At the r²SCAN level, substitutional Re on the Mo site (site 6 of 7) in Nb3Mo13 [Amm2] (1/26 substitution) shows an energy of substitution of -0.14 eV.
At the r²SCAN level, a (11-20)-oriented surface of CrV2MoN4 [P3m1] (film thickness 6.8 Å) shows a N(E) within ~0.2 eV of EF of 0.647 states/eV per atom.
According to LDA, a neutral Ni monovacancy in CaPdNiAl5 [Imm2] (32-atom simulation cell, with respect to the elemental phases) (remark: doubtful: it includes the strain energy of another functional's geometry) has an E_form of 1.98 eV.
At the r2SCAN+SOC level, Nb2VW [Fm-3m] shows an average volume per atom of 16.3 Å³/atom.
According to HSE, the (110) surface of Zr4Zn3Al [P4/mmm] (10.8 Å film) has a calculated band-gap energy of 0.00 eV.
At the GGA-PBEsol level, substitutional F on the O site (site 4 of 4) in YLuTa2O8 [C2] (with 12.5% fluorine) shows a calculated width of the largest electronic gap close to EF of 3.366 eV and a calculated occupied-unoccupied gap of 0.234 eV.
At the vdW-DF level, a neutral Zn monovacancy (next to 4 Nb and 8 Zn) in ZrNbZn6 [P4/mmm] (32-atom simulation cell, with respect to the elemental phases) (remark: doubtful: it includes the strain energy of another functional's geometry) shows an E_form of 2.15 eV.
According to HSEsol, Hf6MoAl [I4/mmm] has a calculated band-gap energy of 0.00 eV.
At the LDA level, a (11-20)-oriented surface of MoZnInF6 [P312] (film thickness 8.2 Å) shows a highest spin magnetic moment among all atomic sites of 2.528 μ_B.
According to GGA-PBEsol, Pt3Pd2Zn4 [P-3m1] has a formation enthalpy of -0.49 eV per atom.
According to TM, BaIr2Sn2 [I4/mmm] has a N(E) within ~0.2 eV of EF of 0.355 states/eV per atom.
At the HISS level, a (010) film of Fe2P2O7 (around 12 Å in thickness) shows a magnetization M of 0.73 μB per atom.